Task: estimate the HSE06 on r²SCAN geometries result for a Zn atom (bonded to 4 O at 1.84 to 2.19 Å) in amorphous InGaZnO4 of low density (5.53 g/cm³) (defect-free, quenched sample 8) (remark: such values missed their lab check; a learned potential made the glass).
Answer: quadrupole coupling C_Q of ⁶⁷Zn -41.9 MHz

Q: What does r2SCAN give for a Zn atom (bonded to 4 O at 1.97 to 2.14 Å) in non-crystalline In–Ga–Zn oxide with [In]:[Ga]:[Zn] = 1:3:2 (pristine, quenched model 5) (remark: such values missed their lab check; a learned potential made the glass)?
A: The quadrupole coupling C_Q of ⁶⁷Zn is -18.2 MHz and the field-gradient asymmetry η is 0.66.

Task: estimate the LAK on r²SCAN geometries result for a Zn atom (bonded to 4 O; to 5 O without the defect; 3.31 Å from the defect) at an O vacancy (charge +2; the missing O was bonded to 1 In, 1 Ga and 2 Zn; nearest metals Ga at 2.0 Å, Zn at 2.1 Å, Zn at 2.6 Å, In at 2.7 Å and Zn at 3.2 Å) in amorphous In-Ga-Zn oxide (In:Ga:Zn = 1:1:4) (remark: such values missed their lab check; a learned potential made the glass; includes a lasting rearrangement of the glass).
Answer: quadrupole coupling C_Q of ⁶⁷Zn 30.6 MHz

Task: estimate the r2SCAN result for a Zn atom (bonded to 4 O at 1.97 to 2.07 Å) in amorphous In-Ga-Zn oxide (In:Ga:Zn = 4:2:3) (defect-free, quenched sample 5) (remark: such values missed their lab check; a learned potential made the glass).
Answer: quadrupole coupling C_Q of ⁶⁷Zn -10.1 MHz and field-gradient asymmetry η 0.71